{"compound": "first transition state in the aqueous cleavage of the Si-N bond of Si(OPO(OH)2)(OH)2-NHSiH3 (a cluster model of nitride in phosphoric acid) by H2F3⁻", "system": "3 further explicit waters, etchant at 1 mol/L, associative path; at this point: Si-F forms and H transfer", "method": "B3LYP-D4/C-PCM", "d(Si–N) for the bond to the leaving group [angstrom]": 1.855, "imaginary frequency (absolute value) [cm⁻¹]": 162, "Si-F distance (forming bond) [angstrom]": 2.345, "forming bond–leaving group bond angle [°]": 175}
{"compound": "the third intermediate in the aqueous cleavage of the Si-N bond of Si(NH2)3-N(SiH3)2 (a cluster model of silicon nitride) by water (helped by acetic acid)", "system": "3 further explicit waters, etchant at 1 mol/L, associative path; at this point: adduct", "method": "B3LYP-D4/C-PCM", "d(Si–N) for the bond to the leaving group [angstrom]": 2.059, "Si–O bond distance (new bond) [angstrom]": 1.668, "angle between the newly formed bond and the leaving-group bond [°]": 89}
{"compound": "intermediate 2 of the aqueous Si(NH₂)₃-NH₂ + OH⁻ reaction (silicon nitride cluster model, Si–N cleavage)", "system": "2 further explicit waters, etchant at 1 mol/L, associative path; at this point: adduct", "method": "B3LYP-D4/C-PCM", "d(Si–N) for the bond to the leaving group [angstrom]": 2.052, "Si–O bond distance (new bond) [angstrom]": 1.760, "angle between the newly formed bond and the leaving-group bond [°]": 178}
{"compound": "intermediate no. 3 in the aqueous reaction of the OH⁻ anion that cleaves the Si-N bond of SiF₃-NHSiH₃, a silicon-nitride cluster model", "system": "4 further explicit waters, etchant at 1 mol/L, associative path; at this point: adduct", "method": "B3LYP-D4/C-PCM", "d(Si–N) for the bond to the leaving group [angstrom]": 2.089, "Si–O bond distance (new bond) [angstrom]": 1.586, "angle between the newly formed bond and the leaving-group bond [°]": 91}
{"compound": "the second transition state in the aqueous cleavage of the Si-N bond of Si(NHSiH3)F2-NHSiH3 (a cluster model of silicon nitride) by H2PO4⁻", "system": "3 further explicit waters, etchant at 1 mol/L, associative path; at this point: 2 H transfers", "method": "B3LYP-D4/C-PCM", "d(Si–N) for the bond to the leaving group [angstrom]": 1.805, "imaginary frequency (absolute value) [cm⁻¹]": 919}
{"compound": "the intermediate in the aqueous cleavage of the Si-N bond of Si(NHSiH3)2(NH2)-NH2 (a cluster model of silicon nitride) by HF with HCl", "system": "3 further explicit waters, etchant at 1 mol/L, its parts already together, associative path; at this point: adduct", "method": "B3LYP-D4/C-PCM", "d(Si–N) for the bond to the leaving group [angstrom]": 1.965, "Si–F bond distance (new bond) [angstrom]": 1.721, "angle between the newly formed bond and the leaving-group bond [°]": 176}
{"compound": "second intermediate in the aqueous cleavage of the Si-N bond of Si(OH)F2-NHSiH3 (a cluster model of silicon nitride) by HF with H3PO4", "system": "3 further explicit waters, etchant at 1 mol/L, its parts already together, associative path; at this point: adduct", "method": "B3LYP-D4/C-PCM", "d(Si–N) for the bond to the leaving group [angstrom]": 1.930}
{"compound": "second intermediate formed during Si–N scission of Si(NH₂)₂(OH)-NHSiH₃ (Si3N4 cluster model) by aqueous H₃PO₄", "system": "3 further explicit waters, etchant at 1 mol/L, associative path; at this point: adduct", "method": "B3LYP-D4/C-PCM", "d(Si–N) for the bond to the leaving group [angstrom]": 1.721}
{"compound": "intermediate in the aqueous cleavage of the Si-N bond of Si(OH)3-NH2 (a cluster model of silicon nitride) by F⁻", "system": "6 further explicit waters, etchant at 1 mol/L, associative path; at this point: adduct", "method": "B3LYP-D4/C-PCM", "d(Si–N) for the bond to the leaving group [angstrom]": 1.984, "Si–F bond distance (new bond) [angstrom]": 1.765, "angle between the newly formed bond and the leaving-group bond [°]": 170}
{"compound": "intermediate 1 for Si-N scission in Si(NH₂)₃-NH₂ (Si3N4 cluster model) by aqueous OH⁻", "system": "2 further explicit waters, etchant at 1 mol/L, associative path; at this point: adduct", "method": "B3LYP-D4/C-PCM", "d(Si–N) for the bond to the leaving group [angstrom]": 1.800, "Si–O bond distance (new bond) [angstrom]": 1.825, "angle between the newly formed bond and the leaving-group bond [°]": 90}
{"compound": "first transition state in the aqueous cleavage of the Si-N bond of Si(NHSiH3)(NH2)2-NHSiH3 (a cluster model of silicon nitride) by HO2⁻ (keeping its O-O bond)", "system": "3 further explicit waters, etchant at 1 mol/L, associative path; at this point: Si-O forms", "method": "B3LYP-D4/C-PCM", "d(Si–N) for the bond to the leaving group [angstrom]": 1.728, "imaginary frequency (absolute value) [cm⁻¹]": 119, "Si-O distance (forming bond) [angstrom]": 2.423, "forming bond–leaving group bond angle [°]": 78}
{"compound": "first intermediate in the aqueous cleavage of the Si-N bond of SiF2-NH in the ring SiF2NH(SiH2NH) (a cluster model of silicon nitride) by HF with H3O⁺", "system": "3 further explicit waters, etchant at 1 mol/L, its parts already together, associative path; at this point: adduct", "method": "B3LYP-D4/C-PCM", "d(Si–N) for the bond to the leaving group [angstrom]": 1.710}